Simulation summary

r2SCAN with HSE06 band edges gives a Cu vacancy in wurtzite-kesterite Cu2ZnSiS4 (site 2a at 0 0.15 0) a transition level above valence band (0/-1) of 0.17 eV and a transition level below conduction band (0/-1) of 2.88 eV.
HSE06 gives Sc vacancy in CdSc2Se4 in Fd-3m (remark: further charges may be stable) a transition level above valence band (+2/+1) of 0.27 eV, a transition level below conduction band (+2/+1) of 1.09 eV, a transition level above valence band (+1/-3) of 0.86 eV and a transition level below conduction band (+1/-3) of 0.50 eV.
DD-RSH-CAM gives K on the Li site in K2LiGaF6 in Fm-3m a transition level above valence band (+1/0) of 3.54 eV and a transition level below conduction band (+1/0) of 9.91 eV.
r2SCAN with HSE06 band edges gives Cl incorporated on the S sublattice in Mg6SeS5 in C2/m (site 4g at 0 0.33 0) a transition level above valence band (+1/0) of 3.52 eV and a transition level below conduction band (+1/0) of 0.02 eV.
r2SCAN with HSE06 band edges gives Ga incorporated on the Ge sublattice in Ge5Si11 in P1 (site 1a at 0.49 0.43 0.69) a transition level above valence band (0/-1) of 0.03 eV and a transition level below conduction band (0/-1) of 1.05 eV.
HSE06 predicts that F incorporated on the Se sublattice in HgGa4P4Se in R3m has a transition level above valence band (+1/-1) of 0.75 eV and a transition level below conduction band (+1/-1) of 0.89 eV.
HSE06 gives Nb incorporated on the Zr sublattice in ZrS2 in P63mc a transition level above valence band (+1/0) of 0.97 eV, a transition level below conduction band (+1/0) of 0.81 eV, a transition level above valence band (0/-1) of 1.54 eV and a transition level below conduction band (0/-1) of 0.25 eV.
PBE0 predicts that F incorporated on the O sublattice next to La incorporated on the Hf sublattice in HfZrO4 in Pc (an ordered alloy) (remark: the host may rearrange around F_O–La_Hf(+2)) has a transition level above valence band (+2/+1) of 0.88 eV.
HSE06 predicts that P incorporated on the Si sublattice in pseudowollastonite (CaSiO3) in C2/c (site 8f at 0.21 0.46 0.12) has a transition level above valence band (+1/-1) of 4.86 eV and a transition level below conduction band (+1/-1) of 1.68 eV.
HSE06 predicts that Cl incorporated on the O sublattice in CsSm(CO3)2 in C2/c (site 8f at 0.09 0.38 0.1) (remark: 4f levels left out) has a transition level above valence band (+1/0) of 3.53 eV, a transition level below conduction band (+1/0) of 2.51 eV, a transition level above valence band (0/-1) of 3.71 eV and a transition level below conduction band (0/-1) of 2.33 eV.
r2SCAN with HSE06 band edges gives Sn on Al's site in Al4SnO7 in Pmn21 (site 4b at 0.24 0.67 0.01) a transition level above valence band (+1/-1) of 2.64 eV and a transition level below conduction band (+1/-1) of 2.03 eV.
HSE06 predicts that B on N's site in Mg8B5N10I in Imma (site 16j at 0.14 0.12 0.1) has a transition level above valence band (+4/+3) of 0.57 eV, a transition level below conduction band (+4/+3) of 3.36 eV, a transition level above valence band (+1/0) of 2.02 eV, a transition level below conduction band (+1/0) of 1.92 eV, a transition level above valence band (0/-1) of 2.89 eV and a transition level below conduction band (0/-1) of 1.04 eV.
PBE0 predicts that Cl incorporated on the O sublattice next to Ga incorporated on the Zr sublattice in m-ZrO2 (remark: the host may rearrange around Cl_O–Ga_Zr(+4)) has a transition level above valence band (+4/0) of 1.13 eV.
HSE06 gives Ni on Bi's site in Bi2Se2S in Pnma (site 4c at 0.01 0.25 0.17) (remark: further charges may be stable) a transition level above valence band (+3/-1) of 0.76 eV, a transition level below conduction band (+3/-1) of 0.77 eV, a transition level above valence band (-1/-2) of 0.93 eV and a transition level below conduction band (-1/-2) of 0.61 eV.
HSE06 gives S incorporated on the N sublattice in SrMgP3O2N5 in P21/c (site 4e at 0.01 0.7 0.8) a transition level above valence band (+1/-1) of 3.84 eV and a transition level below conduction band (+1/-1) of 1.77 eV.
HSE06 gives B incorporated on the Mg sublattice next to Ga incorporated on the Mg sublattice in MgO (remark: B_Mg–Ga_Mg(-2) has rearranged away from the named sites) a transition level above valence band (0/-2) of 5.81 eV and a transition level below conduction band (0/-2) of 0.73 eV.